Simulation summary

With HSE06-D3(BJ)//r2SCAN+rVV10, we obtain for the reaction O-H* + O-La(C5H5)2* → (O)2La(C5H5)* + CpH (later ligand exchange; following O-H* + LaCp3 → O-La(C5H5)2* + CpH; the grafted La is bonded to one O and two OH of the surface) on amorphous SiO2 with 4.1 × 10¹⁴ OH groups/cm² (1.45 nm² cell) (remark: r2SCAN+rVV10 missed its lab check on barriers; a higher saddle may lie on the way; one patch of a glass that a learned potential made) an energy barrier of 0.89 eV, an E(TS) − E(adsorbed products) of 0.87 eV and an overall barrier for reaction and desorption, taken as the largest uphill energy difference from any earlier to any later state of 0.89 eV.